DFT results

SOGGA11 predicts that C4H5N3Se (space group P-1) (using the C4H5N3S cell parameters) (remark: doubtful) has a hole effective mass (harmonic mean over directions) of 3.612 m_0. DFT-LDA predicts that TiSnPb2O6 (space group Fm-3m) has a hole effective mass (harmonic mean over directions) of 0.782 m_0. DFT-LDA predicts that Ga2BeTe4 (space group I-4) ((001) plane strained biaxially by +2%) (remark: doubtful: the result may have an error that comes from the set-up or the analysis) has a hole effective mass (harmonic mean over directions) of 0.256 m_0. DFT (r2SCAN) predicts that Cu2SrSiS4 (space group P-42c) has a hole effective mass (harmonic mean over directions) of 1.558 m_0.